Calculated properties

rhombohedral Sb (R-3m), (01-12) surface by r²SCAN → surface energy 0.28 J/m²
Zr6ON (11-23) (R-3) by r²SCAN → surface energy 1.83 J/m²
BiPd7Sm8Sb16 (I-4m2) by r²SCAN (remark: 4f moments left out) → net magnetic moment 0.00 μB per atom
Cu2CdGeS4 (copper cadmium germanium sulfide) (I-42m) by r²SCAN → density 4.63 g/cm³, energy above competing phases -4 meV/atom, cohesive energy 3.58 eV/atom [experiment: Cu2CdGeS4 (orthorhombic, Pmn21): density = 4.6 g/cm³ (from X-ray cell)]
MnAgBr4 (P2_1/c) by r2SCAN+rVV10 → barrier to sliding 2.05 meV/Å², barrier to sliding, at the harder gap if there are two 2.05 meV/Å²
LaSc2Te4 (Cmcm) by r2SCAN+rVV10 → shear modulus 27 GPa, Young's modulus 69 GPa
In5Co2Zr2Hf2 (P2/m) by r²SCAN → volume 20.1 Å³ per atom
Al5Mn2Sc (I4/mmm) by r²SCAN → mean energy of a set of vacancies 1.49 eV